Crystal	Symmetry	Case	Method	Result
Li2Mg2(SO4)3	Pbcn	N on O's site, site 8d at 0.18 0.17 0.74, in the growth that favours it most	r2SCAN with HSE06 band edges	formation energy with Fermi level at valence band top (charge +1) 2.56 eV; formation energy with Fermi level at valence band top (charge 0) 3.53 eV; formation energy with Fermi level at valence band top (charge -1) 6.58 eV
Cd2SeS	No. 115	point defect V_Cd, growth conditions most conducive to defect formation	r2SCAN+rVV10 with HSE06 band edges	formation energy with Fermi level at valence band top (charge +4) 2.31 eV; formation energy with Fermi level at valence band top (charge +2) 1.56 eV; formation energy with Fermi level at valence band top (charge +1) 2.50 eV; formation energy with Fermi level at valence band top (charge 0) 2.31 eV; formation energy with Fermi level at valence band top (charge -1) 2.78 eV; formation energy with Fermi level at valence band top (charge -2) 3.90 eV